DFT results

DD-PBE0 on HSE06 geometries run on monoclinic zirconia, Rh substituting for Zr, charge -2, spin 1/2, about C1 symmetry, nucleus: O with 3 Zr at 2.04 to 2.20 Å, 4.63 Å from the atom with the most spin (remark: this charge is never the stable one) finished: isotropic hyperfine parameter a for ¹⁷O = -1.49 MHz, anisotropic ¹⁷O hyperfine coupling constant b (A∥ = a + 2b) = -0.69 MHz, spin-up minus spin-down electron count in the atom's Voronoi cell = 0.004 electrons
PBEsol on HSE06 geometries run on α-alumina (R-3c), Ga–C complex (Ga_Al–C_O), charge -1, spin 1/2, about C1 symmetry, nucleus: O with 4 Al at 1.86 to 1.94 Å, 2.87 Å from the atom with the most spin finished: isotropic hyperfine parameter a for ¹⁷O = -8.07 MHz, anisotropic ¹⁷O hyperfine coupling constant b (A∥ = a + 2b) = -2.74 MHz, ¹⁷O C_Q = 2.10 MHz, spin-up minus spin-down electron count in the atom's Voronoi cell = 0.017 electrons
PBEsol on HSE06 geometries run on periclase (magnesium oxide), Ti–N complex (Ti_Mg–N_O), charge +2, spin 1/2, about C2v symmetry, nucleus: O with 6 Mg at 2.05 to 2.11 Å, 3.05 Å from the atom with the most spin, mean of 4 alike finished: isotropic hyperfine parameter a for ¹⁷O = 0.11 MHz, anisotropic ¹⁷O hyperfine coupling constant b (A∥ = a + 2b) = -2.19 MHz, ¹⁷O C_Q = 0.23 MHz, spin-up minus spin-down electron count in the atom's Voronoi cell = 0.012 electrons
DD-PBE0 on HSE06 geometries run on α-quartz silica (P3_221), Ag substituting for Si, charge +1, spin 1, about C1 symmetry, nucleus: O with 1 Si at 1.63 Å and 1 Ag at 1.89 Å, 3.15 Å from the atom with the most spin (remark: a lower, rearranged state exists; may be spin-contaminated) finished: isotropic hyperfine parameter a for ¹⁷O = -11.1 MHz, anisotropic ¹⁷O hyperfine coupling constant b (A∥ = a + 2b) = -31.6 MHz, ¹⁷O C_Q = -9.75 MHz, spin-up minus spin-down electron count in the atom's Voronoi cell = 0.365 electrons